| Compound | System | Theory | Remark | Electron-phonon coupling constant λ | Electrons' mean free path at 300 K [nm] | expt. |
|---|---|---|---|---|---|---|
| Al | (110) in-plane biaxial strain of -0.5% | DFT-PBEsol | doubtful: the k-mesh, or the interpolation on it, may be too coarse | 0.404 | 23.26 | unstrained Al (Fm-3m): electron–phonon coupling constant 0.38 (by McMillan's formula) |